Calculated properties

We ran HSE06 on a Ge vacancy near the interface of GeO2 on Ge(001) (0.1 Å into the amorphous GeO2 from interface 2, at a site bonded to 1 Ge + 3 O) (remark: one site in one model; shallow levels aren't counted; includes a wider rearrangement of the stack) and found that its stable charge across the gap of Ge is 0.00 e.